Hf3S4Te2 (P3m1), neutral Hf vacancy (site 2 of 3), 36-atom cell by r2SCAN (remark: doubtful: the cell, or its vacuum, may be too small for this result) → electronic density of states near the Fermi level (within about 0.4 eV) 0.175 states/eV per atom